Within r2SCAN meta-GGA, monoclinic TaTiGe$_{2}$ (P2/m, No. 10) is found to have a density of states within about 0.2 eV of the Fermi level of 0.465 states/eV per atom, a mean Fermi velocity of 5.052 10⁵ m/s, a Drude plasma energy (mean over directions) of 5.219 eV and a resistivity times mean free path, ρλ (mean over directions) of 11.84 10⁻¹⁶ Ω m².

Within r2SCAN meta-GGA, tetragonal TiNiCu (I4mm, No. 107) is found to have a lattice constant a of 3.103 Å, a lattice constant c of 7.867 Å, a density of 7.459 g/cm³ and a mean distance to the nearest neighbour of 2.531 Å.